| crystal | case | functional | remark | forward activation barrier from the adsorbed reactant [eV] |
|---|---|---|---|---|
| the reaction acac* → CH3C(O)CHC(CH2)O* + H* on Pt(111) | acac: acetylacetonate | rev-vdW-DF2 | this method missed its lab check | 0.74 |